reduced-density amorphous InGaZnO4 (ρ = 4.75 g cm⁻³), Ga atom (neighbours O at 1.85, 1.85 and 1.88 Å; H at 1.64 Å; nearest metal Ga at 3.03 Å; 1.64 Å from the defect) at an O vacancy holding two H (charge +2; as one H on metal and a hydroxyl; the missing O was bonded to 1 In, 1 Ga and 1 Zn; nearest metals Ga at 1.8 Å, In at 2.1 Å, Zn at 2.6 Å, Ga at 3.1 Å and Zn at 3.8 Å) by r2SCAN ΔSCF (remark: not checked against measurements; a learned potential made the glass; without the cell's charged background, about 0.2 eV higher per unit of positive charge) → Ga 2p BE shift vs. mean Ga BE of the defect-free film 0.97 eV